First-principles data

r2SCAN-D4//ωB97X-D3(BJ) predicts that the silylation channel of the gas-phase CuI + SiHCl₃ reaction leading to Cu(SiCl₃) + HI (remark: not checked against measurements) has a ΔH_rxn at 298 K of 81.2 kJ/mol.
PW6B95-D3(BJ)//ωB97X-D3(BJ) predicts that the oxidative addition reaction CoH(PF₃)₃ + CH₄ → CoH₂(CH₃)(PF₃)₃ in the gas phase (remark: the same calculation in ωB97M-V missed its lab check on transition metals' reaction enthalpies; the path may end in a higher isomer of the product) has a ΔH_rxn at 298 K of 27.4 kJ/mol.